{"formula": "NaRb2BN2", "sg": "I4/mmm, #139", "xc": "HSE06 hybrid DFT", "calculated direct band gap [eV]": 1.50}
{"formula": "CsPoF5", "sg": "P4mm, #99", "xc": "r2SCAN meta-GGA", "calculated direct band gap [eV]": 4.58}